Simulation summary

According to DFT-LDA, trigonal YSc2S3 (P-3m1) (-3% uniaxial strain along [11-20]) has an average DOS within approximately ±0.2 eV of the Fermi level of 0.484 states/eV per atom.

According to DFT-LDA, tetragonal LaIrAl6 (P4/mmm) has an average DOS within approximately ±0.2 eV of the Fermi level of 0.348 states/eV per atom.